triclinic La$_6$As$_2$P$_3$S (No. 2) / SCAN+rVV10 / near-Fermi-level density of states (DOS, window half-width ≈ 0.4 eV): 0.203 states/eV per atom
WMoS2Te2 (P21/m), Bi substituting for Mo, 1 in 4 / rVV10 / near-Fermi-level density of states (DOS, window half-width ≈ 0.4 eV): 0.426 states/eV per atom
monoclinic Ta$_3$MoAs$_4$P$_4$ (No. 8) / r2SCAN / near-Fermi-level density of states (DOS, window half-width ≈ 0.4 eV): 0.274 states/eV per atom
CoMnVS4 (Cm) / r2SCAN (remark: doubtful) / near-Fermi-level density of states (DOS, window half-width ≈ 0.4 eV): 0.459 states/eV per atom / spin polarization around the Fermi energy: 7.20 % / polycrystalline shear modulus in the Voigt-Reuss-Hill approximation: 37.26 GPa / aggregate Young's modulus Y (VRH): 93.05 GPa / highest Γ-point phonon frequency of the simulation cell: 379.3 cm^-1 / largest single-site spin moment (m$_{max}$): 2.995 Bohr magnetons